At the r2SCAN level, ordered Cs0.5K0.25Rb0.25CaBi (I4mm, tetragonal) shows a transverse wave speed c_T in a polycrystalline solid of 1.381 km s⁻¹ and a Debye temperature from elastic constants of 130.0 K.

According to PET-OMat-S+D3(BJ) (machine-learned potential), Na3Cu3P2Se2S6 (P1, triclinic) has a transverse wave speed c_T in a polycrystalline solid of 2.085 km s⁻¹ and a Debye temperature from elastic constants of 256.6 K.

According to r2SCAN, ordered MnGaAl0.75In0.25 (Imm2, orthorhombic) (remark: doubtful) has a transverse wave speed c_T in a polycrystalline solid of 3.177 km s⁻¹ and a Debye temperature from elastic constants of 407.1 K.

At the PBEsol level, MnCu3Al4 (P4/mmm) shows a transverse wave speed c_T in a polycrystalline solid of 3.318 km s⁻¹ and a Debye temperature from elastic constants of 473.2 K.

According to PBEsol, Mg2CdZnS3Te (Pm) has a transverse wave speed c_T in a polycrystalline solid of 2.150 km s⁻¹, a Debye temperature from elastic constants of 248.3 K and a m_h* (harmonic average over directions) of 0.372 m_e.

At the MACE-MPA-0 (machine-learned potential) level, Sc4CrCuC4 (Cm, monoclinic) shows a transverse wave speed c_T in a polycrystalline solid of 3.991 km s⁻¹ and a Debye temperature from elastic constants of 555.5 K.

According to PET-OMAD-S (machine-learned potential), ordered Mg0.75Zn0.25WO4 (C2, monoclinic) has a transverse wave speed c_T in a polycrystalline solid of 2.875 km s⁻¹ and a Debye temperature from elastic constants of 431.4 K.

According to PET-MAD-S 1.6 (machine-learned potential), Ti2BiSb (P21, monoclinic) has a transverse wave speed c_T in a polycrystalline solid of 2.294 km s⁻¹ and a Debye temperature from elastic constants of 276.9 K.

At the PET-OMAD-S (machine-learned potential) level, ordered Ag2Al0.5Ga0.5BS4 (C2, monoclinic) shows a transverse wave speed c_T in a polycrystalline solid of 2.154 km s⁻¹ and a Debye temperature from elastic constants of 275.3 K.

At the PET-OMat-S (machine-learned potential) level, Fe5NiIr5Ga (P1, triclinic) (remark: not the ground state) shows a transverse wave speed c_T in a polycrystalline solid of 2.948 km s⁻¹ and a Debye temperature from elastic constants of 417.2 K.

At the MACE-MPA-0 (machine-learned potential) level, ordered Ba0.5Ca1.5ZnNSb (Pm, monoclinic) shows a transverse wave speed c_T in a polycrystalline solid of 2.122 km s⁻¹ and a Debye temperature from elastic constants of 245.2 K.

At the PBEsol level, Ti2Al3Pt3 (Pmmn, orthorhombic) shows a transverse wave speed c_T in a polycrystalline solid of 2.641 km s⁻¹ and a Debye temperature from elastic constants of 355.9 K.

At the MACE-MPA-0 (machine-learned potential) level, La2Y3Bi4Sb (Imm2, orthorhombic) shows a transverse wave speed c_T in a polycrystalline solid of 1.960 km s⁻¹ and a Debye temperature from elastic constants of 200.9 K.

At the MACE-MPA-0 (machine-learned potential) level, CoRu3Ni4Si4 (Pm, monoclinic) shows a transverse wave speed c_T in a polycrystalline solid of 3.313 km s⁻¹ and a Debye temperature from elastic constants of 485.8 K.

At the PET-OMat-S (machine-learned potential) level, ordered Sc2Te0.5Se0.5 (Cmcm, orthorhombic) shows a transverse wave speed c_T in a polycrystalline solid of 2.783 km s⁻¹ and a Debye temperature from elastic constants of 332.4 K.

According to PET-OMat-S (machine-learned potential), ordered MgZr0.5Ti0.5Ni2Bi2 (I-4, tetragonal) has a transverse wave speed c_T in a polycrystalline solid of 2.355 km s⁻¹ and a Debye temperature from elastic constants of 288.0 K.

At the PET-OMat-S (machine-learned potential) level, Mo2MnV2Co (C2/m, monoclinic) shows a transverse wave speed c_T in a polycrystalline solid of 2.795 km s⁻¹ and a Debye temperature from elastic constants of 396.5 K.

At the PBEsol level, Y2Ni2Se (R-3m, rhombohedral) shows a transverse wave speed c_T in a polycrystalline solid of 2.403 km s⁻¹ and a Debye temperature from elastic constants of 297.3 K.

According to PET-OMat-S (machine-learned potential), Ca4CuNi3Si8 (C2/m, monoclinic) has a transverse wave speed c_T in a polycrystalline solid of 3.297 km s⁻¹ and a Debye temperature from elastic constants of 418.7 K.

According to r2SCAN, CaNi3PdGa6 (Amm2, orthorhombic) has a transverse wave speed c_T in a polycrystalline solid of 2.550 km s⁻¹ and a Debye temperature from elastic constants of 343.1 K.

At the PET-OMat-S (machine-learned potential) level, Be4Sn4P6BiSb (P1) shows a transverse wave speed c_T in a polycrystalline solid of 2.894 km s⁻¹ and a Debye temperature from elastic constants of 339.3 K.

At the r2SCAN level, Zn4P2BrCl (I-4) shows a transverse wave speed c_T in a polycrystalline solid of 2.073 km s⁻¹ and a Debye temperature from elastic constants of 245.2 K.

At the SevenNet-0 (machine-learned potential) level, ScInGaAlO6 (R3, rhombohedral) shows a transverse wave speed c_T in a polycrystalline solid of 3.656 km s⁻¹ and a Debye temperature from elastic constants of 550.1 K.

According to PBEsol, Cu3Sc2InO6 (C2/m, monoclinic) has a transverse wave speed c_T in a polycrystalline solid of 2.784 km s⁻¹ and a Debye temperature from elastic constants of 398.1 K.